Simulation summary

CS2 in P42/mnm, at 1.5 GPa by MS-PBEl (remark: doubtful: it includes the strain energy of another functional's geometry) -> enthalpy relative to the Pnma phase 11.85 meV atom⁻¹
MoCoGe in P63/mmc, at 6 GPa by PET-OMat-S (machine-learned potential) -> enthalpy relative to the Pnma phase 105.0 meV atom⁻¹
hexagonal PdSi (palladium monosilicide) in P6_3/mmc, at 3 GPa by HSE12 (remark: doubtful: it includes the strain energy of another functional's geometry) -> enthalpy relative to the Pnma phase 200.5 meV atom⁻¹
tetragonal HCl (hydrogen chloride) in I4mm, at 1.5 GPa by HSE06 hybrid DFT (remark: doubtful: it includes the strain energy of another functional's geometry) -> enthalpy relative to the Pnma phase 28.68 meV atom⁻¹